First-principles data

Calculations on a carbon-site vacancy paired with gallium substituting for silicon in 4H-SiC (on a hexagonal Si lattice site and a quasi-cubic C lattice site, total spin moment 0 μB in the +1 charge state and 1 μB in the 0 charge state) with HSE06 + one-dimensional multiphonon theory (remark: other routes probably dominate; such values missed their lab check badly, and real capture can be far faster) yield a direct multiphonon capture cross-section at 300 K (hole capture at charge 0) of 6.2e-24 cm², a direct multiphonon capture cross-section at 150 K (hole capture at charge 0) of 1.7e-24 cm², a direct multiphonon capture cross-section at 450 K (hole capture at charge 0) of 3.6e-23 cm², a direct multiphonon capture coefficient at 300 K (hole capture at charge 0) of 5.7e-17 cm³/s and an activation energy of the capture cross-section near 300 K (hole capture at charge 0) of 0.09 eV.
Calculations on interstitial W in wurtzite GaN [P63mc] (net spin 0 μB at charge +4 and 1 μB at charge +3, in a metastable form at charge +3) with HISS + one-dimensional multiphonon theory with HSE06 coupling (remark: the carrier changes its orbital on the way; the repulsion is overstated; such values missed their lab check badly, and real capture can be far faster) yield a direct multiphonon capture cross-section at 300 K (hole capture at charge +3) of 7.1e-24 cm².
Calculations on manganese substituting for hafnium in monoclinic HfO2 [P21/c, no. 14] (total magnetization (μB): 3 for q = 0, 4 for q = -1) with HISS + one-dimensional multiphonon theory with HSE06 coupling (remark: the host also self-traps holes; other routes probably dominate; depends on where the coupling is taken; such values missed their lab check badly, and real capture can be far faster) yield a direct multiphonon capture cross-section at 300 K (hole capture at charge -1) of 2.1e-16 cm².
Calculations on interstitial Co in diamond cubic Si [Fd-3m] (net spin 2 μB at charge +1 and 1 μB at charge 0) with HSE06 + one-dimensional multiphonon theory (remark: the spin is unsure; a lower electronic state was found; other routes probably dominate; such values missed their lab check badly, and real capture can be far faster) yield a direct multiphonon capture cross-section at 300 K (electron capture at charge +1) of 8.7e-15 cm², a direct multiphonon capture cross-section at 150 K (electron capture at charge +1) of 1.4e-14 cm², a direct multiphonon capture cross-section at 450 K (electron capture at charge +1) of 5.8e-15 cm², a direct multiphonon capture coefficient at 300 K (electron capture at charge +1) of 1.8e-07 cm³/s and an activation energy of the capture cross-section near 300 K (electron capture at charge +1) of -0.02 eV.
Calculations on Al on Zn's site next to a vacancy of O in InGaZnO4 [P2/m] (with its cations ordered, on the O site with 2 Ga + 2 Zn neighbours at a mean 2.03 Å, net spin 1 μB at charge +2 and 0 μB at charge +1, in a metastable form at charge +2) with HSE06 + one-dimensional multiphonon theory (remark: one charge is never the lowest (negative U); the pair isn't bound at some charges; from an extrapolated curve; near or past the s-wave limit, so it only shows fast capture; such values missed their lab check badly, and real capture can be far faster) yield a direct multiphonon capture cross-section at 300 K (electron capture at charge +2) of 3.5e-12 cm², a direct multiphonon capture cross-section at 150 K (electron capture at charge +2) of 5.7e-12 cm², a direct multiphonon capture cross-section at 450 K (electron capture at charge +2) of 2.6e-12 cm², a direct multiphonon capture coefficient at 300 K (electron capture at charge +2) of 8.2e-05 cm³/s and an activation energy of the capture cross-section near 300 K (electron capture at charge +2) of -0.02 eV.